TiPd3 (P63/mmc) was studied in r²SCAN, where its net magnetic moment μ equals 0.0 Bohr magnetons per atom.